Computed values

[r2SCAN+rVV10] magnesium- and zirconium-codoped wurtzite GaN, with 4.17% and 4.17% of cation sites occupied, respectively, stress-free, one quasi-random Ga44Mg2Zr2N48 cell: average Bader charge of Ga = 1.66 e, average Bader charge of Mg = 1.70 e, average Bader charge of Zr = 2.31 e, average Bader charge of N = -1.69 e
[r2SCAN with HSE06 band edges] 4H-SiC, Ni incorporated on the Si sublattice, on the 2b site with 4 C neighbours at a mean 1.89 Å (remark: less sure for a partly filled d or f shell; the host's gap may be too narrow; this method missed its lab check): trap level Et − Ev (2−/1−) = 2.64 eV, trap depth Ec − Et (2−/1−) = 0.49 eV
[RPBE//rev-vdW-DF2] RhH in Fm-3m (remark: only collinear orders in a small cell were searched): net magnetisation per formula unit = 0.34 μB, maximum atomic magnetic moment μ_max = 0.34 μB
[optB88-vdW//rev-vdW-DF2] CCCHCO* → CHCO* + C2* on W(110) (remark: not checked against measurements): ΔE of reaction with adsorbates at infinite separation = -0.86 eV
[TASK] O vacancy near the nitrided SiO2/4H-SiC interface (polar faces), 5.5 Å into the amorphous SiO2 from interface 1, the Si face, (0001), of 4H-SiC against nitrided SiO2, at a site bonded to 2 Si (remark: one site in one model; shallow levels aren't counted): stable charge state across the 4H-SiC band gap = 0.00 e
[DFT (r2SCAN)] In2O3 (amorphous), O atom (bonded to 4 In; 3.05 Å from the defect) at interstitial H (charge -1; as a hydroxyl; nearest metals In at 2.6 Å, In at 2.6 Å, In at 2.8 Å, In at 2.9 Å and In at 3.0 Å) (remark: such values missed their lab check; a learned potential made the glass; it may ionize in a larger cell; metals trap two of the electrons, and in HSE06 such forms are almost never as stable as charge +1; includes a lasting rearrangement of the glass): NQCC C_Q for ¹⁷O = -1.02 MHz, EFG asymmetry parameter η = 0.77
[rev-vdW-DF2//r2SCAN+rVV10] bare Ru(0001), MoCl5 adsorbed on a full inhibitor layer of trimethoxy(propyl)silane (bound by Si(nPr)(OMe)3 → SiC6H15O3* + ½ H2; 1.9 per nm²), 1.57 nm² cell (remark: not checked against measurements; its electronic state is in doubt; the inhibitors move aside, over an unknown barrier): ΔE_ads for the molecularly adsorbed state (negative = stable) = -3.72 eV
[DFT-PBEsol] C54 TiSi2 in Fddd, W on Ti's site (remark: not checked against measurements): defect relaxation volume = -2.7 Å^3, formation energy sensitivity to equibiaxial tensile strain in the (001) plane, ∂E_form/∂ε = 39 meV/%, strain derivative of the defect formation energy under uniaxial tension along [100] = 16 meV/%
[ωB97M-V//ωB97X-D3(BJ)] gaseous Mo(SiH3)Br3 (remark: the singlet is spin-contaminated, so the true gap may be twice this): singlet–triplet energy difference (singlet minus triplet) = 38.2 kJ mol⁻¹
[CCSD(T)//ωB97X-D3(BJ)] gas-phase dissociation GaMe2(AsH3) → GaMe(AsH3) + CH3 (remark: not checked against measurements): D_0 = 1.49 eV
[hybrid DFT (HSE06)] Al1 N1, B incorporated on the Al sublattice adjacent to a vacant Al site, charge -2, spin 1/2, about C1 symmetry, nucleus: Al with 4 N at 1.88 to 1.94 Å, 1.94 Å from the atom with the most spin (remark: the isotropic part lacks core polarization): smallest-magnitude principal value of the ²⁷Al hyperfine tensor = -27.4 MHz, ²⁷Al principal hyperfine constant Aii (middle in magnitude) = -29.6 MHz, principal ²⁷Al hyperfine coupling of largest magnitude = -30.1 MHz
[RPBE on r2SCAN geometries] Ir on Zr's site in amorphous Zr41Si11N48, mean over sites (remark: not checked against measurements; a learned potential made the glass): site-substitution energy against elemental bulk Ir and Zr = 3.81 eV
[r2SCAN+rVV10//rev-vdW-DF2] adlayer of CH3 on the Si-terminated (011) surface of MnP-type RhSi (lattice parameters b < a < c), 1.58 nm² cell (remark: not checked against measurements; a forced packing, past saturation): average adsorption energy per adsorbate at a coverage of 11.4 nm⁻² (negative if bound) = -1.61 eV
[r2SCAN-D4//ωB97X-D3(BJ)] gas-phase dissociation AlH2Et → AlHEt + H (remark: not checked against measurements): D_0 = 3.42 eV
[DFT (LDA)] Pca21-phase HfO2 with W on 6.25% and vacancies on 3.12% of the cation sites, the vacancies compensating the dopant charge, stress-free, one quasi-random Hf29W2O64 cell (remark: not checked against measurements): Hill average of the bulk modulus, KH = 216 GPa, polycrystalline shear modulus in the Hill approximation = 111 GPa
[DFT (r2SCAN)] polar orthorhombic (Pca21) ZrO2 with Ge on 6.25% of the cation sites, clamped to the polar phase's (111) plane at 0% biaxial strain, in its own lowest orientation, one quasi-random Zr30Ge2O64 cell (remark: not checked against measurements): smallest pseudocubic lattice constant = 5.044 Å, middle pseudocubic lattice parameter = 5.075 Å, largest pseudocubic lattice parameter = 5.328 Å